DFT results

At the r²SCAN with semicore states level, a Ga atom (bonded to 4 O at 1.83 to 1.88 Å) (the lower in coupling of 2 such) in non-crystalline In–Ga–Zn oxide with [In]:[Ga]:[Zn] = 1:3:2 (quenched, defect-free, sample ID 1) (remark: such values missed their lab check; a learned potential made the glass) shows a quadrupole interaction constant C_Q of the ⁷¹Ga nucleus of -17.5 MHz.
At the LAK on r²SCAN geometries level, an O atom (of a hydroxyl; neighbours Ga at 1.89 Å (which has 4 O), Zn at 2.14 Å (4 O), Zn at 2.43 Å (4 O); H at 0.980 Å; 0.98 Å from the defect) at interstitial H (charge -1; as a hydroxyl; nearest metals Ga at 2.3 Å, Ga at 2.4 Å, Ga at 2.7 Å, Zn at 2.7 Å and Zn at 2.7 Å) in amorphous InGaZnO4 (remark: such values missed their lab check; a learned potential made the glass; the structure isn't a minimum in HSE06; it may ionize in a larger cell; metals trap two of the electrons, and in HSE06 such forms are almost never as stable as charge +1; includes a lasting rearrangement of the glass) shows a ¹⁷O quadrupolar coupling constant C_Q of -5.81 MHz and an asymmetry ηQ of the quadrupole coupling tensor of 0.62.
According to rev-vdW-DF2, Ga_Mo defect at a depth of 0.1 Å in Mo/Si-terminated tetragonal MoSi2(110) has a z(Ga) − z(top atoms of clean surface) of 0.07 Å, an off-center displacement of Ga of 0.17 Å, a Ga–Si nearest-neighbour distance of 2.70 Å, a Ga–Mo nearest-neighbour distance of 3.25 Å, a QTAIM charge of Ga of 0.13 e and a maximum displacement of the host atoms of 0.11 Å.
At the r2SCAN meta-GGA level, an arsenic atom occupying an indium lattice site in bixbyite indium sesquioxide [Ia-3, no. 206] (substitutional site 8a, coordination number 6 with O ligands, mean bond length at the site 2.18 Å) shows a nearest-neighbour As–O distance, charge state +2 of 1.89 Å and a distance of the As atom from the lattice site, charge +2 of 0.00 Å.
At the ωB97M-V/C-PCM//B3LYP-D4 level, the aqueous cleavage of the Si-O bond of Si(OSiH3)2(CH3)-OSiH3 (a cluster model of a low-k organosilicate) by OH⁻ (3 further explicit waters, etchant at 1 mol/L, associative path) (remark: this method missed its lab check; the change with temperature is unreliable) shows a log10 k (Eyring, per bond, k in s⁻¹, 80 °C, 1 M etchant) of 3.1.
At the HSE06 (partly with r²SCAN force constants) + T-matrix and Boltzmann transport level, a sodium atom occupying a gallium lattice site in wurtzite gallium mononitride [P6_3mc, no. 186] (defects of charge -2 at 1×10²⁰ cm⁻³, no scattering by free electrons or holes, mean over crystal directions) (remark: the same calculation in r2SCAN missed its lab check on dopants that give free carriers; the defect's scattering is probably a little low) shows a phonon thermal conductivity kph at 300 K for a Casimir length of 20 nm of 17.6 W m-1 K-1, a phonon thermal conductivity kph at 300 K for a Casimir length of 100 nm of 40.6 W m-1 K-1 and a phonon thermal conductivity kph at 300 K for a Casimir length of 1000 nm of 77.9 W m-1 K-1.
According to PBE0-D3(BJ)//ωB97X-D3(BJ), gaseous InCl3(NH3) (name: amminetrichloroindium) (remark: not checked against measurements) has a vertical ionization energy of 10.65 eV, an adiabatic ionisation potential (AIP) of 9.96 eV, a vertical first electron affinity of 0.51 eV, an adiabatic electron affinity of 1.53 eV and a VDE of the anion of 2.73 eV.
According to r²SCAN with spin–orbit coupling + Boltzmann transport with a constant mean free path, SrAu2 [Imma] (r2SCAN structure, axes a < b < c) (remark: the same calculation in r2SCAN missed its lab check) has an ordinary low-field Hall coefficient RH for B ∥ a at 295 K (negative for electrons) of -3.81 ×10⁻¹⁰ m³/C, a low-field ordinary Hall constant at 295 K for a field applied along the b direction (positive if hole-like) of -1.45 ×10⁻¹⁰ m³/C, a low-field ordinary RH (295 K, H ∥ c) of -3.98 ×10⁻¹⁰ m³/C and an orientation-averaged normal Hall coefficient at 295 K (low field, negative for n-type conduction) of -3.08 ×10⁻¹⁰ m³/C.
According to ωB97M-V//ωB97X-D3(BJ), the gas-phase dissociative electron attachment e⁻ + SiH3(dmae) → SiH2(dmae)⁻ + H (dmae: 2-dimethylaminoethoxo) (remark: not checked against measurements) has a thermochemical reaction threshold ΔE(0 K) of 2.62 eV.
According to r2SCAN meta-GGA, orthorhombic titanium disilicide [Fddd, no. 70] has a mean net Bader charge per Ti atom of 1.23 e and a mean net Bader charge per Si atom of -0.62 e.
At the r²SCAN+rVV10 level, the reaction SiH3CH3(g) → SiH2CH3* + H* (dissociative adsorption; SiH2CH3 goes to the Ge atom and H to the Si atom) at two neighbouring rebonded atoms at a step's foot (bare Si and bare Ge) on otherwise H-terminated Si(001)-(2×1) with rebonded SB steps (cell cross-section 4.73 nm² parallel to the surface) shows a TS distance between the Si and Ge atoms that become bonded of 3.14 Å, a TS distance between the H and Si atoms that become bonded of 1.73 Å, a TS bond length of the Si–H bond that is cleaved of 1.66 Å and a lower bound on the imaginary frequency of the transition state of 90 1/cm.
At the B2GP-PLYP-D3(BJ)//ωB97X-D3(BJ) level, the gas-phase ion-pair formation e⁻ + HfF(OH)3 → HfF(OH)2⁺ + OH⁻ + e⁻ (remark: not checked against measurements) shows a thermochemical reaction threshold ΔE(0 K) of 10.89 eV.
At the r²SCAN+rVV10 level, the reaction Ru(tmm)(CO)3 → Ru(tmm)(CO)2* + CO* (Ru(tmm)(CO)3 = tricarbonyl(trimethylenemethane)ruthenium) at a full inhibitor layer of benzenethiol (bound by PhSH → C6H5S* + ½ H2; 5.4 per nm²), less one molecule per cell, on pristine Cu(111) (cell footprint 1.48 nm²) (remark: not checked against measurements; the inhibitors move aside, over an unknown barrier) shows a reaction energy from the separated reactants to the adsorbed products of 2.74 eV.
According to optB88-vdW//rev-vdW-DF2, splitting of chemisorbed SiFI3 into adsorbed SiFI2 and an iodine adatom on Si-terminated CoSi2(111) (remark: the same calculation in rev-vdW-DF2 missed its lab check) has a forward barrier Ea,fwd, referenced to the adsorbed reactant of 0.64 eV and a transition-state energy relative to the gas-phase reactant of -0.16 eV.
According to RPBE//rev-vdW-DF2, the reaction Ru(acac)3* → Ru(acac)2* + acac* on Ru(0001) precovered with 0.6 acac per nm² (1.59 nm² cell, acac: acetylacetonate) (remark: the barrier may be too high, as the path starts above the reactants' lowest state; DFT didn't follow the whole path; the clean surface's value is doubtful) has a coverage-induced shift of the transition-state energy from its clean-surface value, both relative to the gas phase of 0.39 eV.
According to transition-state theory on r²SCAN+rVV10, the reaction P-O + NH3 → P-NH2 + H-O of one molecule with one P-O bond in amorphous Si28B6P4O75 (BPSG, 3 B : 2 P : 14 Si) (P–O scission at a site chosen as representative, 1.56 Å bond, target P bound to 4 O, leaving-group O shared by 1 P and 1 Si with a bridging angle of 151°) (remark: not checked against measurements; the glass is a bond-switching model; the highest of 2 saddles; the H passes by way of another atom; a higher saddle may lie on the way; no tunnelling or back reaction) has a log₁₀(k0/s⁻¹) at 25 °C, with the zero-point term absorbed into the prefactor k0 of 11.9, a log10 of the rate constant in s⁻¹ from the pre-reaction complex at 400 °C of -3.2, a log10 of the reaction rate per bond in s⁻¹ at 400 °C, in equilibrium with the gas at 1 bar of -6.7, a log₁₀(k0/s⁻¹) at 400 °C, with the zero-point term absorbed into the prefactor k0 of 11.0, a log10 of the rate constant in s⁻¹ from the pre-reaction complex at 900 °C of 2.6 and a log10 of the reaction rate per bond in s⁻¹ at 900 °C, in equilibrium with the gas at 1 bar of -1.6.